Al4SbAs2P [P-42m] by r2SCAN => conduction-band effective mass 0.22 m0
monoclinic ordered SnS1.5Se0.5 [No. 6], sheet, 1 layer by LDA (remark: doubtful) => conduction-band effective mass 0.35 m0
BiSb3S2Te4, sheet by PBEsol => conduction-band effective mass 0.09 m0
monoclinic ordered MoS0.5Se1.5 [No. 8], sheet, 2 layers by optB88-vdW => conduction-band effective mass 0.60 m0
La8O8TeSSe2 [C2/m] by PBEsol (remark: doubtful) => conduction-band effective mass 0.86 m0
orthorhombic ordered HfSn0.5Ge0.5O4 [No. 71] by PBE => conduction-band effective mass 0.32 m0
monoclinic ordered Zr0.5Ti0.5NCl [No. 10] by LDA => conduction-band effective mass 1.31 m0
monoclinic ordered Sb2Se1.5Te1.5 [No. 12], sheet, 2 layers by r2SCAN+D4 => conduction-band effective mass 0.11 m0